DFT results

Compound & System & Theory & Remark & Result \\
\hline
Si3Ge (P-4m2) with C on 6.25% of the Ge sites (7.5×10²⁰ cm⁻³) & ordered alloy, periodic array of neutral dopants, at the undoped r2SCAN lattice, no spin-orbit coupling & TASK on r²SCAN geometries & not checked against measurements & energy shift of the top of the valence band on doping, with the cores of the host atoms lined up -0.025 eV; unfolded weight at the valence band edge E$_v$ 95 %; projection of the VBM state onto C 1.5 %; ΔE$_C$ on doping (host-core aligned) 0.010 eV; conduction-band-edge spectral weight after doping 95 %; C contribution to the conduction band minimum 1.4 % \\
hexagonal ZnO (P63mc) with Ge substituting for 2.78% of the Zn atoms (1.2×10²¹ cm⁻³) & periodic array of neutral dopants, at the undoped r2SCAN lattice, no spin-orbit coupling & HSE06 on r²SCAN geometries & not checked against measurements & energy shift of the top of the valence band on doping, with the cores of the host atoms lined up -0.038 eV; unfolded weight at the valence band edge E$_v$ 88 %; projection of the VBM state onto Ge 0.0 %; ΔE$_C$ on doping (host-core aligned) -0.401 eV; conduction-band-edge spectral weight after doping 95 %; Ge contribution to the conduction band minimum 4.1 % \\